r2SCAN gives PbCd3Se2S2 (space group P1, #1) (P1 site ordering, fraction of unlike pairs = 68%) (remark: doubtful: it includes the strain energy of another functional's geometry) an energy difference ΔE with respect to the Cm arrangement having 64% dissimilar-atom pairs of 6.364 meV atom⁻¹.